Calculated properties

Within r2SCAN, tetragonal MgPd$_4$Pt$_4$ (I4/mmm) is found to have a formation enthalpy of -0.27 eV/atom.
tetragonal CuGaSnSe$_4$ (I$\bar{4}$) was studied in r²SCAN+rVV10, where its formation enthalpy equals -0.50 eV/atom.